Formula; Space group; System; Functional; Lowest zone-centre optic mode frequency (negative when imaginary) [cm⁻¹]
SnOS; P3m1; in the unit cell of PtOS; vdW-DF; 263.5